DFT results

Calculations on BaIn$_4$Ge$_2$ in P4$_2$/mnm with r²SCAN yield a number of electrons in occupied 4s states per Ge atom of 1.5, a germanium 4s band centre (filled states only, Fermi level at zero) of -8.01 eV, a number of electrons in occupied 4p states per Ge atom of 2.9 and a germanium 4p band centre (filled states only, Fermi level at zero) of -2.83 eV.

With r²SCAN+rVV10, we obtain for Al$_2$Te$_2$IBr in Cm a number of electrons in occupied 3p states per Al atom of 1.7, a number of electrons in occupied 5s states per Te atom of 1.7, a Te 5s-band center vs. VBM (occupied states) of -10.37 eV, a number of electrons in occupied 5p states per Te atom of 4.3, a Te 5p-band center vs. VBM (occupied states) of -2.03 eV and a number of electrons in occupied 5p states per I atom of 5.3.

With r²SCAN+rVV10, we obtain for Ba$_2$MnPuS$_5$ in Cmc2$_1$ a number of electrons in occupied 5p states per Ba atom of 6.0, a Ba 5p-band center vs. VBM (occupied states) of -12.18 eV, a number of electrons in occupied 3d states per Mn atom of 5.3, a Mn 3d-band center vs. VBM (occupied states) of -2.41 eV, a number of electrons in occupied 6d states per Pu atom of 2.4 and a number of electrons in occupied 5f states per Pu atom of 5.1.

With r²SCAN, we obtain for Ag2PbO2 in C2/c a number of electrons in occupied 2p states per O atom of 5.0 and an O 2p-band center vs. VBM (occupied states) of -3.25 eV.